Computed values

(C₂H₆)(CH₄)(HCl)₂(PBrF₂) (P1, no. 1), (101)-oriented surface by r2SCAN+rVV10 -> γ_surf 0.07 J/m^2
Nb-Ag compound Nb₃Ag (Pm3̄n, no. 223), (211)-oriented surface by r2SCAN+rVV10 -> γ_surf 2.37 J/m^2
bismuth tantalum niobium oxide Bi₄Ta₆Nb₁₂O₁₃ (P4/mmm, no. 123), (001)-oriented surface by r2SCAN meta-GGA -> γ_surf 0.40 J/m^2
Na6LaSb3 (R-3m), (0001) surface by r2SCAN meta-GGA -> γ_surf 0.33 J/m^2